DFT results

indium zinc oxide (amorphous, 1 In per 3 Zn), In atom (bonded to 5 O at 2.07 to 2.20 Å), melt-quench model no. 1, without defects by LAK on r2SCAN geometries (remark: such values missed their lab check, which had only other elements; a learned potential made the glass) => C_Q(¹¹⁵In) 177 MHz
indium gallium oxide (amorphous, 1 In per 1 Ga), In atom (bonded to 5 O; 3.10 Å from the defect) at an O vacancy holding one H (charge -1; as H on metal; the missing O was bonded to 1 In and 2 Ga; nearest metals Ga at 1.9 Å, Ga at 2.1 Å, In at 2.2 Å, In at 3.5 Å and Ga at 3.7 Å) by DFT (r2SCAN) (remark: such values missed their lab check, which had only other elements; a learned potential made the glass; metals trap two of the electrons, and in HSE06 such forms are almost never as stable as charge +1) => C_Q(¹¹⁵In) 317 MHz, quadrupole asymmetry parameter η 0.86
amorphous In2O3, In atom (bonded to 6 O; 2.62 Å from the defect) at interstitial H (charge +1; as a hydroxyl; nearest metals In at 2.6 Å, In at 2.6 Å, In at 2.8 Å, In at 2.8 Å and In at 3.5 Å) by LAK on r2SCAN geometries (remark: such values missed their lab check, which had only other elements; a learned potential made the glass; the sign means little, as η is near 1) => C_Q(¹¹⁵In) 126 MHz
low-density amorphous InGaZnO4 (5.53 g/cm³), In atom (bonded to 5 O at 2.09 to 2.43 Å), melt-quench model no. 1, without defects by LAK on r2SCAN geometries (remark: such values missed their lab check, which had only other elements; a learned potential made the glass) => C_Q(¹¹⁵In) -186 MHz
amorphous In-Ga-Zn oxide (In:Ga:Zn = 3:1:2), In atom (bonded to 5 O; 2.89 Å from the defect) at interstitial H (charge -1; as a hydroxyl; nearest metals Zn at 2.4 Å, Zn at 2.4 Å, Zn at 2.5 Å, In at 2.8 Å and In at 2.9 Å) by DFT (r2SCAN) (remark: such values missed their lab check, which had only other elements; a learned potential made the glass; metals trap two of the electrons, and in HSE06 such forms are almost never as stable as charge +1) => C_Q(¹¹⁵In) -266 MHz, quadrupole asymmetry parameter η 0.54
amorphous oxide with a metal composition of In:Ga:Zn = 2:1:1, In atom (bonded to 5 O at 2.07 to 2.40 Å), melt-quench model no. 1, without defects by r2SCAN with semicore states (remark: such values missed their lab check, which had only other elements; a learned potential made the glass) => C_Q(¹¹⁵In) 183 MHz
amorphous oxide with a metal composition of In:Ga:Zn = 4:2:3, In atom (bonded to 5 O; 3.83 Å from the defect) at interstitial H (charge -1; as H on metal; nearest metals Zn at 1.6 Å, In at 1.9 Å, In at 2.4 Å, In at 3.1 Å and In at 3.2 Å) by LAK on r2SCAN geometries (remark: such values missed their lab check, which had only other elements; a learned potential made the glass; usually not the lowest form at this charge; includes a lasting rearrangement of the glass) => C_Q(¹¹⁵In) 121 MHz
amorphous oxide with a metal composition of In:Ga:Zn = 3:2:1, In atom (bonded to 5 O; 2.93 Å from the defect) at interstitial H (charge -1; as a hydroxyl; nearest metals In at 2.6 Å, In at 2.7 Å, In at 2.9 Å, In at 2.9 Å and Ga at 3.2 Å) by DFT (r2SCAN) (remark: such values missed their lab check, which had only other elements; a learned potential made the glass; it may ionize in a larger cell; metals trap two of the electrons, and in HSE06 such forms are almost never as stable as charge +1; the sign means little, as η is near 1) => C_Q(¹¹⁵In) -193 MHz, quadrupole asymmetry parameter η 0.90
amorphous oxide with a metal composition of In:Ga:Zn = 4:1:1, In atom (bonded to 5 O; to 4 O without the defect; 3.71 Å from the defect) at an O vacancy holding two H (charge 0; as two H on metals; the missing O was bonded to 4 In; nearest metals In at 2.2 Å, In at 2.2 Å, In at 2.2 Å, In at 2.3 Å and In at 3.7 Å) by HSE06 on r2SCAN geometries (remark: such values missed their lab check, which had only other elements; a learned potential made the glass; includes a lasting rearrangement of the glass) => C_Q(¹¹⁵In) 265 MHz
amorphous In-Ga-Zn oxide (In:Ga:Zn = 1:1:2), In atom (bonded to 4 O; 3.56 Å from the defect) at interstitial H (charge +1; as a hydroxyl; nearest metals Zn at 2.3 Å, In at 2.5 Å, Zn at 2.6 Å, In at 2.7 Å and Zn at 3.2 Å) by DFT (r2SCAN) (remark: such values missed their lab check, which had only other elements; a learned potential made the glass) => C_Q(¹¹⁵In) -350 MHz, quadrupole asymmetry parameter η 0.39
amorphous In-Ga-Zn oxide (In:Ga:Zn = 5:1:6), In atom (bonded to 4 O; to 5 O without the defect; 3.24 Å from the defect) at an O vacancy (charge +2; the missing O was bonded to 3 In; nearest metals In at 2.3 Å, In at 2.5 Å, In at 3.0 Å, In at 3.2 Å and In at 3.3 Å) by LAK on r2SCAN geometries (remark: such values missed their lab check, which had only other elements; a learned potential made the glass; includes a lasting rearrangement of the glass) => C_Q(¹¹⁵In) -173 MHz
amorphous oxide with a metal composition of In:Ga:Zn = 10:1:1, In atom (bonded to 4 O; 2.97 Å from the defect) at interstitial H (charge -1; as a hydroxyl; nearest metals Zn at 2.5 Å, In at 2.6 Å, In at 2.6 Å, In at 3.0 Å and In at 3.3 Å) by LAK on r2SCAN geometries (remark: such values missed their lab check, which had only other elements; a learned potential made the glass; it may ionize in a larger cell; metals trap two of the electrons, and in HSE06 such forms are almost never as stable as charge +1) => C_Q(¹¹⁵In) -258 MHz
indium gallium oxide (amorphous, 3 In per 1 Ga), In atom (bonded to 6 O; 3.73 Å from the defect) at an O vacancy holding one H (charge +1; as H on metal; the missing O was bonded to 3 In; nearest metals In at 2.0 Å, In at 2.1 Å, In at 2.2 Å, In at 3.7 Å and In at 3.7 Å) by LAK on r2SCAN geometries (remark: such values missed their lab check, which had only other elements; a learned potential made the glass) => C_Q(¹¹⁵In) 175 MHz
indium gallium oxide (amorphous, 2 In per 1 Ga), In atom (with a share of the trapped electrons; neighbours O at 2.17, 2.19, 2.22 and 2.29 Å; nearest metal In at 2.97 Å; 3.59 Å from the defect) at interstitial H (charge -1; as a hydroxyl; nearest metals In at 2.4 Å, In at 2.6 Å, In at 2.7 Å, In at 2.8 Å and Ga at 3.1 Å) by HSE06 on r2SCAN geometries (remark: such values missed their lab check, which had only other elements; a learned potential made the glass; metals trap two of the electrons, and in HSE06 such forms are almost never as stable as charge +1; the sign means little, as η is near 1) => C_Q(¹¹⁵In) 109 MHz, quadrupole asymmetry parameter η 0.91
amorphous oxide with a metal composition of In:Ga:Zn = 2:2:1, In atom (bonded to 6 O; 2.63 Å from the defect) at interstitial H (charge -1; as a hydroxyl; nearest metals Zn at 2.5 Å, In at 2.6 Å, In at 2.6 Å, Zn at 2.9 Å and Ga at 3.0 Å) by LAK on r2SCAN geometries (remark: such values missed their lab check, which had only other elements; a learned potential made the glass; metals trap two of the electrons, and in HSE06 such forms are almost never as stable as charge +1; includes a lasting rearrangement of the glass) => C_Q(¹¹⁵In) -170 MHz
indium zinc oxide (amorphous, 2 In per 1 Zn), In atom (with a share of the trapped electrons; neighbours O at 2.14, 2.14, 2.16 and 2.16 Å; nearest metal In at 2.80 Å; 3.5 Å from the defect) at interstitial H (charge -1; as a hydroxyl; nearest metals In at 2.5 Å, In at 2.8 Å, In at 2.8 Å, In at 3.1 Å and In at 3.4 Å) by DFT (r2SCAN) (remark: such values missed their lab check, which had only other elements; a learned potential made the glass; metals trap two of the electrons, and in HSE06 such forms are almost never as stable as charge +1; includes a lasting rearrangement of the glass; the sign means little, as η is near 1) => C_Q(¹¹⁵In) -168 MHz, quadrupole asymmetry parameter η 0.93